DFT results

| Formula | Case | Method | Remark | Result |
|---|---|---|---|---|
| gas-phase protolysis IrCp(CO)2 + HCOOH → Ir(HCOO)(CO)2 + CpH | - | ωB97X-D3(BJ) | - | r_Ir–O (new bond in product 1) 2.12 Å; Mayer bond order of the new Ir-O bond in the first product 0.88; Hirshfeld charge of Ir in the first product 0.12 e; interatomic distance R(H-C) of the newly created bond in the second product 1.11 Å; MBO(H–C) for the new bond in the second product 0.92 |
| N_O in a-InGaZnO4 | O site with d(O–Ga) = 1.82 Å and d(O–In) = 2.10, 2.11 Å in the defect-free cell | HSE06 | a learned potential made the glass; not checked against measurements, and a related check on crystals missed; the RPA puts such levels lower in energy; one site in one model | (-/+) charge transition level below the CBM 0.75 eV |
| the gas-phase dissociative ionization e⁻ + AlHEt → AlH⁺ + C2H5 + 2 e⁻ | - | ωB97M-V//ωB97X-D3(BJ) | not checked against measurements | thermodynamic threshold energy at 0 K 9.79 eV |
| surface reaction CH2NH_ads → CH2N_ads + H_ads on single-crystal Mo(321) | - | optB88-vdW//rev-vdW-DF2 | the same calculation in rev-vdW-DF2 missed its lab check | ETS − EIS, with the adsorbed reactant as initial state 0.96 eV; transition-state energy referenced to the vapour-phase reactant -1.62 eV |